La₁₂Fe₆Sn (space group Im3̄, no. 204), element: Fe; r2SCAN; range of ⁵⁷Fe Mössbauer isomer shifts across sites 0.01 mm/s; iron-57 quadrupolar splitting (QS) 0.53 mm/s